First-principles data

Ga2GeTe (I-42d, #122) | PET-MAD-S 1.6 (machine-learned potential) | formation energy from the elements: -0.25 eV/atom
Ga3MgO (Pm-3m, #221) | DFT (PBEsol) | formation energy from the elements: -0.21 eV/atom
Bi3Zn2Ca2Ba2As (Cm, #8) | MACE-MPA-0+D3(BJ) (machine-learned potential) | formation energy from the elements: -0.76 eV/atom
LaYSbSe (P2/m) | r2SCAN+SOC | formation energy from the elements: -1.78 eV/atom
Cd4SnTe5 (Immm) | DFT (PBEsol) | formation energy from the elements: -0.29 eV/atom
PdRb2SSe (Imm2, #44) | DFT (PBEsol) | formation energy from the elements: -0.91 eV/atom
ZnPdPtHf (I-4m2, #119) | HSE06 hybrid DFT (remark: doubtful: it includes the strain energy of another functional's geometry) | formation energy from the elements: -0.95 eV/atom
AlAu2Mg (P4/mmm, #123) | r2SCAN+SOC | formation energy from the elements: -0.49 eV/atom
Zr3AlCN (P-3m1) | r2SCAN meta-GGA | formation energy from the elements: -1.16 eV/atom
AlIn4PAs4 (Imm2, #44) | r2SCAN meta-GGA | formation energy from the elements: -0.43 eV/atom
V6IrNi (Pm-3) | r2SCAN meta-GGA | formation energy from the elements: -0.36 eV/atom
ordered KCl0.2I0.8 (Immm, #71) | DFT (PBEsol) | formation energy from the elements: -1.69 eV/atom
In2Cu2Ag2TiZr (P-4m2, #115) | r2SCAN+SOC | formation energy from the elements: -0.11 eV/atom
Ga2BN2P (Imm2, #44) | RPA@r2SCAN | formation energy from the elements: -0.49 eV/atom
BaPb2SrO4 (Cmmm) | r2SCAN meta-GGA | formation energy from the elements: -1.97 eV/atom
Li2SiO3 (Cmc21) | DFT (PBEsol) | formation energy from the elements: -2.62 eV/atom [expt.: formation enthalpy -1648.1 kJ/mol (298 K)]
A15 AuV3 | MACE-MPA-0 (machine-learned potential) | formation energy from the elements: -0.04 eV/atom
Ag4ZnCa (F-43m, #216) | HSE06 hybrid DFT (remark: doubtful: it includes the strain energy of another functional's geometry) | formation energy from the elements: -0.10 eV/atom
PtPd3S8 (P-3m1, #164) | rVV10 | formation energy from the elements: -0.35 eV/atom
YScInN3 (Imm2) | DFT (PBEsol) | formation energy from the elements: -1.23 eV/atom
Ag2CdZn3AlGaS8 (P1) | TM (remark: doubtful: it includes the strain energy of another functional's geometry) | formation energy from the elements: -0.66 eV/atom
Mg5S2Se2Te (R3m, #160) | r2SCAN+D3(BJ) | formation energy from the elements: -1.44 eV/atom
Mo3SiGe5 (C2, #5) | DFT (PBEsol) | formation energy from the elements: -0.25 eV/atom
ordered Sc2Te1.75S1.25 (C2, #5) | MACE-MPA-0 (machine-learned potential) | formation energy from the elements: -1.48 eV/atom
TiScSi (P4/nmm, #129) | PET-OMat-S (machine-learned potential) | formation energy from the elements: -0.69 eV/atom
ZrCaK2S4 (P2/m, #10) | optB86b-vdW | formation energy from the elements: -1.84 eV/atom
ordered CdSe0.2Te0.8 (I-4, #82) | PET-OMAD-S (machine-learned potential) | formation energy from the elements: -0.41 eV/atom
BiScRa2O6 (Fm-3m, #225) | DFT-LDA | formation energy from the elements: -2.77 eV/atom
ZnAgGaPt (P4mm, #99) | AM05 | formation energy from the elements: -0.15 eV/atom
Mg3GeSe4 (I-42m, #121) | PET-OMAD-S (machine-learned potential) | formation energy from the elements: -0.86 eV/atom
LaWN3 (Cmcm) | optB88-vdW | formation energy from the elements: -1.25 eV/atom
ordered Zn0.5Cd0.5O2 (P2_1/c, #14) | HSE06 hybrid DFT | formation energy from the elements: -0.62 eV/atom